First-principles data

crystal, system, method, density of states within about 0.2 eV of the Fermi energy [states/eV per atom]
TaWAu, "(100) thin film, ~8 Å thick, outermost Au replaced by Cu", r2SCAN, 0.672